| crystal | space group | system | method | remark | surface formation energy [J m-2] |
|---|---|---|---|---|---|
| BaSrScO3Cl | #113 | (001)-oriented surface | r2SCAN | - | 0.14 |
| Zr15Ag2Hg2Sb | #84 | (211)-oriented surface | r2SCAN+rVV10 | - | 1.97 |
| Ti9SnS16 | #164 | (0001)-oriented surface | r2SCAN | - | 0.11 |
| PaIr3 | #221 | (110)-oriented surface | r2SCAN | - | 2.56 |
| In7Ga16ReN24 | Pm | (12-1) surface | r2SCAN | - | 1.46 |
| LiCuZnTe2 | R3m | (0001) surface | r2SCAN | may be polar | 0.30 |
| NbFeSn | #62 | (010)-oriented surface | r2SCAN | - | 1.52 |
| hexagonal Laves phase MgIr2 | - | (11-22)-oriented surface | r2SCAN | - | 2.04 |